Q: What does PBE0-D3(BJ)//ωB97X-D3(BJ) give for gaseous Al(acac)2⁻ (singlet, anion of: bis(acetylacetonato)aluminium) (remark: a ground state's spin is unsure)?
A: The singlet-to-triplet electronic energy change is 0.02 eV.

Q: What does PBE0-D3(BJ)//ωB97X-D3(BJ) give for gaseous Mn(CO)5⁺ (singlet, cation of: pentacarbonylmanganese)?
A: The singlet-to-triplet electronic energy change is 0.43 eV.

Q: What does B2GP-PLYP-D3(BJ)//ωB97X-D3(BJ) give for gaseous TaCl2(OMe) (name: dichloro(methoxo)tantalum)?
A: The singlet-to-triplet electronic energy change is 0.12 eV.

Task: estimate the B2GP-PLYP-D3(BJ)//ωB97X-D3(BJ) result for gaseous ZrCp2Me⁻ (singlet, anion of: bis(cyclopentadienyl)(methyl)zirconium) (remark: a ground state's spin is unsure).
Answer: singlet-to-triplet electronic energy change 0.11 eV

Task: estimate the r2SCAN-D4//ωB97X-D3(BJ) result for gaseous Ti(NH2)2(NMe2)⁻ (singlet, anion of: diamido(dimethylamido)titanium) (remark: a ground state's spin is unsure; the ion is at best metastable).
Answer: singlet-to-triplet electronic energy change 0.06 eV

Q: What does r2SCAN-D4//ωB97X-D3(BJ) give for gaseous Ta(NMe2)2⁺ (singlet, cation of: bis(dimethylamido)tantalum) (remark: a ground state's spin is unsure)?
A: The singlet-to-triplet electronic energy change is -0.04 eV.

Task: estimate the PBE0-D3(BJ)//ωB97X-D3(BJ) result for gaseous HfCp(NMe2)2⁻ (singlet, anion of: (cyclopentadienyl)bis(dimethylamido)hafnium) (remark: more diffuse functions might bind the anion more; the ion is at best metastable).
Answer: singlet-to-triplet electronic energy change 0.28 eV

Task: estimate the PBE0-D3(BJ)//ωB97X-D3(BJ) result for gaseous Zr(OMe)2 (name: dimethoxozirconium) (remark: a ground state's spin is unsure).
Answer: singlet-to-triplet electronic energy change -0.04 eV